Simulation summary

a Si dangling bond (backed by two Si and one O) with Sb in place of the Si near the interface of SiO2 on Si0.75Ge0.25(001) strained to Si, 0.8 Å into the Si0.75Ge0.25 from interface 2; HISS (remark: one site in one model; shallow levels aren't counted); defect charge q stable over the whole Si0.75Ge0.25 bandgap: 0.00 e